DFT results

## Hf2Ga5 (100) (space group P4/mbm, No. 127), 4.7 Å thick layer
LDA results
remark: doubtful: it includes the strain energy of another functional's geometry
surface formation energy: 1.76 J m⁻²

## NaPSe3 (110) (space group C2/m, No. 12), 12.0 Å thick layer
revTPSS results
E_vac − E_VBM: 5.61 eV